DFT results

Ge3Sn2SiN8 (space group Pm, #6), neutral Si on the Ge site (SiGe) (site 1 of 3), 28-atom cell, μi = μi(pure element) by r²SCAN => energy of formation -2.74 eV
HfTi2VN4 (space group P4mm, #99), neutral vacant N site (Va_N) (next to 4 Hf, 1 Ti and 1 V), 32-atom cell, μi = μi(pure element) by r²SCAN (remark: doubtful: the cells may be in different spin or electronic states, so their differences needn't come from the stated change) => energy of formation 3.43 eV
Y3Al2 (space group P4/mbm, #127), neutral vacant Y site (VY) (4-fold site), 30-atom supercell, Al-rich conditions by PET-OMAD-S (machine-learned potential) (remark: doubtful: it relaxed to a cell whose proportions differ from the given one's by over 8%) => energy of formation 1.14 eV
Fr2AgSbCl6 (space group Fm-3m, #225), neutral H in an interstitial position (H_i), 30-atom cell, μi = μi(pure element) by r²SCAN => energy of formation 2.43 eV
GaAl5N4P2 (space group P3m1, #156), neutral vacant Al site (VAl) (site 1 of 5), 36-atom cell, μi = μi(pure element) by r²SCAN => energy of formation 4.66 eV
In7As5Sb2 (space group I-4m2, #119), neutral As on the Sb site (AsSb), 28-atom cell, μi = μi(pure element) by LDA (remark: doubtful: it includes the strain energy of another functional's geometry) => energy of formation -0.12 eV
SrPbTeO6 (space group P312, #149), neutral Te self-interstitial (Te_i), 27-atom cell, μi = μi(pure element) by PBEsol => energy of formation 1.92 eV
MnPt2Se6, neutral vacant Se site (VSe) (next to 1 Mn and 2 Pt) in a sheet, 27-atom cell, μi = μi(pure element) by r2SCAN+rVV10 (remark: doubtful: it includes the strain energy of another functional's geometry) => energy of formation 1.84 eV
Cd5ZnS3Se3 (space group Cm, #8), neutral vacant Cd site (VCd) (site 2 of 5), 24-atom cell, μi = μi(pure element) by LDA (remark: doubtful: it includes the strain energy of another functional's geometry) => energy of formation 3.59 eV
CdZn5S3Se3 (space group Cm), neutral S-on-Se antisite (site 3 of 3), 36-atom cell, from the pure elements by r²SCAN => energy of formation -0.24 eV
MoNi3 (space group Pm-3n, #223), neutral vacant Ni site (VNi), 32-atom supercell, Ni-rich conditions by PBEsol => energy of formation 1.57 eV
Sn2S3Te (space group P1, #1), neutral O in an interstitial position (O_i), 24-atom cell, μi = μi(pure element) by MACE-MPA-0 (machine-learned potential) (remark: doubtful: it includes the strain energy of another functional's geometry) => energy of formation -0.95 eV
GaAlTeSe (space group P3m1, #156), neutral Li in an interstitial position (Li_i), 48-atom cell, μi = μi(pure element) by r2SCAN+D3(BJ) => energy of formation -0.10 eV
Li2MgSi (space group F-43m, #216), neutral vacant Li site (VLi) (next to 4 Li and 4 Mg), 64-atom cell, μi = μi(pure element) by PBEsol => energy of formation 0.02 eV
Nb3MoCo8 (space group Cm), neutral Co vacancy (site 2 of 6), 36-atom cell, from the pure elements by PBEsol => energy of formation 2.04 eV
Co2Ni6SiGe3 (space group Pm, #6), neutral Si on the Co site (SiCo) (next to 3 Ge, 8 Ni and 2 Si), 24-atom cell, μi = μi(pure element) by PBEsol => energy of formation 1.23 eV